## BaLa2ZnS5 in I4/mcm
r²SCAN+rVV10 results
E_form: -2.2 eV/atom

## orthorhombic NiScGe in Pnma
r²SCAN results
E_form: -0.8 eV/atom

## cubic RuSrO3 in Pm-3m
r²SCAN results
E_form: -2.0 eV/atom

## cubic ordered W0.25Mo0.75 in Fm-3m
r²SCAN results
E_form: 0.0 eV/atom

## monoclinic LuYO4 in Cm
r²SCAN+rVV10 results
E_form: -3.3 eV/atom

## tetragonal SnZn2GeAs4 in I-4
r²SCAN results
E_form: -0.2 eV/atom

## hexagonal Zr5Ge3 in P6_3/mcm
r²SCAN results
E_form: -0.9 eV/atom

## monoclinic Nb2ScO6 in P2_1/c
r²SCAN results
E_form: -3.1 eV/atom

## Cu3In2 in P-3m1
r²SCAN results
E_form: 0.0 eV/atom

## Ti5CuBi3 in P63/mcm
r²SCAN+rVV10 results
E_form: -0.2 eV/atom

## CdZnO2 in R-3m
r²SCAN results
E_form: -1.4 eV/atom

## ScSe3 in Cmcm
optB86b-vdW results
E_form: -1.1 eV/atom

## wurtzstannite MnCu2GeSe4
r²SCAN results
E_form: -0.5 eV/atom

## monoclinic Ni7SrGe12O32 in Cm
r²SCAN+U results
E_form: -1.7 eV/atom

## Cs3NaAu3 in C2/m
r²SCAN results
E_form: -0.3 eV/atom

## cubic PbNiHf in F-43m, NM calculation
r²SCAN results
E_form: -0.4 eV/atom

## monoclinic SrMoP2O8 in C2/m
r²SCAN+U results
E_form: -2.7 eV/atom

## Hg2Tl7 in C2/m
r²SCAN+rVV10 results
E_form: 0.0 eV/atom

## cubic RhNiHf4 in F-43m
r²SCAN results
E_form: -0.5 eV/atom

## tetragonal Hg2CuBSe4 in I-42m
r²SCAN+rVV10 results
E_form: -0.2 eV/atom

## hexagonal InCuDy in P-62m
r²SCAN results
E_form: -0.5 eV/atom

## monoclinic FeNiLiO4 in C2/c
r²SCAN+U results
E_form: -1.4 eV/atom

## trigonal In3Sc9O2 in P-3m1
r²SCAN results
E_form: -1.3 eV/atom

## monoclinic SnTb3Te2 in C2/c
r²SCAN+rVV10 results
E_form: -1.4 eV/atom

## cubic WSi15C16 in I-43m
r²SCAN results
E_form: -0.2 eV/atom

## Ba2TiO4 in I4/mmm
r²SCAN results
E_form: -3.3 eV/atom
experiment: Ba2TiO4 (P21/c): formation enthalpy -2243 kJ/mol, or -3.3211 eV/atom (298 K)

## tetragonal Ga2MnCr3 in P4/mmm
r²SCAN results
E_form: -0.1 eV/atom

## monoclinic Ni2Mg3La4 in P2/m
r²SCAN+rVV10 results
E_form: -0.2 eV/atom

## tetragonal ZnGeTeO6 in P4_2nm
r²SCAN+rVV10 results
E_form: -1.5 eV/atom

## Mg3In in P63/mmc
r²SCAN+rVV10 results
E_form: -0.1 eV/atom

## cubic AlPr3N in Pm-3m
r²SCAN results
E_form: -0.8 eV/atom

## trigonal Ge2Te3 in P-31m
r²SCAN+rVV10 results
E_form: 0.0 eV/atom